Simulation summary

formula; symmetry; system; theory; result
trigonal AlTaCN; P3m1; -; optB86b-vdW; "DOS near EF (about ±0.2 eV) 0.499 states/eV per atom; Fermi-surface average of vF 2.491 10⁵ m/s"
trigonal Nb3WAl2C2; P3m1; -; GGA-PBEsol; DOS near EF (about ±0.2 eV) 0.369 states/eV per atom
Sc2PC2; I4/mmm; -; AM05; DOS near EF (about ±0.2 eV) 0.289 states/eV per atom
cubic Li3Au; Fm-3m; under uniaxial strain of -3% in the [001] direction; GGA-PBEsol; "DOS near EF (about ±0.2 eV) 0.322 states/eV per atom; Fermi-surface average of vF 7.423 10⁵ m/s; isotropically averaged Drude plasma energy 5.973 eV; bare in-plane plasma frequency ωp,ab 6.020 eV; Drude plasma energy ħω_p along the c axis 5.878 eV; energy relative to the unstrained structure 0.429 meV atom⁻¹"